Calculated properties

Compound, Space group, Method, Result
tetragonal La₂Rh₄SnGe₃, P4̄m2, r²SCAN, Ge-4p N(E_F) per eV per Ge atom 0.38
trigonal Pd₂InSe₃, P3̄m1, r²SCAN, Pd-4d N(E_F) per eV per Pd atom 0.37; In-5s N(E_F) per eV per In atom 0.11; In-5p N(E_F) per eV per In atom 0.28; Se-4p N(E_F) per eV per Se atom 0.34
monoclinic Zr₂Rh₂Ge, C2/c, r²SCAN, Zr-4d N(E_F) per eV per Zr atom 0.74; Rh-4d N(E_F) per eV per Rh atom 0.36; Ge-4s N(E_F) per eV per Ge atom 0.016; Ge-4p N(E_F) per eV per Ge atom 0.33
orthorhombic Ti₄GeC₂, Cmcm, r²SCAN, Ti-3d N(E_F) per eV per Ti atom 0.68; Ge-4s N(E_F) per eV per Ge atom 0.006; Ge-4p N(E_F) per eV per Ge atom 0.14; C-2p N(E_F) per eV per C atom 0.068
orthorhombic Ca₂Pt₆BP, Pmmn, r²SCAN, Ca-3d N(E_F) per eV per Ca atom 0.13; Pt-5d N(E_F) per eV per Pt atom 0.28; B-2p N(E_F) per eV per B atom 0.23; P-3p N(E_F) per eV per P atom 0.37
monoclinic Pd₈Cu₂Si, C2/m, r²SCAN, Pd-4d N(E_F) per eV per Pd atom 0.49; Cu-3d N(E_F) per eV per Cu atom 0.21; Si-3p N(E_F) per eV per Si atom 0.24
Y6As2TeS3, C2/m, r²SCAN, Y-4d N(E_F) per eV per Y atom 0.52; As-4s N(E_F) per eV per As atom 0.003; As-4p N(E_F) per eV per As atom 0.083; Te-5s N(E_F) per eV per Te atom 0.003; Te-5p N(E_F) per eV per Te atom 0.073; S-3p N(E_F) per eV per S atom 0.048
HfPdPt, P-3m1, r²SCAN, Hf-5d N(E_F) per eV per Hf atom 0.73; Pd-4d N(E_F) per eV per Pd atom 0.28; Pt-5d N(E_F) per eV per Pt atom 0.14